| Crystal | Symmetry | Theory | Result |
|---|---|---|---|
| B4Ir3Ru5 | R3m | DFT-r2SCAN | volume 11.4 Å³ per atom |
| Br2F4LaLu | R3m | PBEsol ΔSCF | depth of Ce³⁺'s 5d level below the conduction band 0.63 eV |
| Ru: the Ru(0001) surface with 1 O and 2 H added, structure bfe197 | - | Our DFT code (PBEsol) | energy from the start -0.24 eV |
| (10-12) AsLaPd surface | P63/mmc | learned potential, on a structure that it relaxed and DFT didn't | adsorption energy of C by a learned potential, which relaxed the structure 3.31 eV; adsorption energy of CH3 by a learned potential, which relaxed the structure 0.21 eV; adsorption energy of C less that of CH3 by a learned potential, which relaxed the structure 3.11 eV |
| Si(110) with an overlayer of Al | - | PBEsol line-up and work functions (HSE06 valence edge cancels) | pinning slope S 0.10 |
| As incorporated into GaN | - | HSE06 with charge correction, and PBE+U band edges corrected to HSE06 | level above the valence edge 0.5875 eV |
| Bi2Cl5O2Tl | C2/m | HSE06+D3 | calculated band gap 3.02 eV |
| (0001) BaCaCu3 surface | R-3m | DFT-r2SCAN | work function 2.78 eV |
| (102) CuS2Zn surface | P-4m2 | DFT-r2SCAN | surface energy 0.64 J/m² |
| La2Ni3 | Cmce | DFT-r2SCAN | net moment 0.00 μB per atom |
| GaAs with Be impurities at 10^18.85 cm⁻³, grown at 900 °C under conditions corresponding to 0.54 on a scale from anion-poor (0) to anion-rich (1) | - | VASP (PBEsol with hybrid band edges) | log10 of the holes per cm³ 18.85; acceptor level 0.0202 eV; log10 of the compensating charge per cm³ 15.69; supersaturation -0.647 eV |
| beta-CdO4U | - | DFT-r2SCAN | calculated band gap 2.20 eV |